First-principles data

| formula | system | method | remark | desorption energy E_des of the volatile product [eV] |
|---|---|---|---|---|
| amorphous SiO2 with 4.1 OH per nm² | etch step (*O)SiF3 + CHF3(g) → *OCHF2 + SiF4(g) (CHF3 breaking the last Si-O back bond; once the site has reacted with 2 HF), at the Si that starts bonded to F at 1.56, F at 1.57, F at 1.57 and O at 1.60 Å, whose 1.60 Å bond breaks, 1.45 nm² cell | r2SCAN+rVV10 | not checked against measurements; a better way to the gas may need less; one patch of a glass that a learned potential made; one site of one small amorphous model; the surface is metastable, as it has a lower form | 0.39 |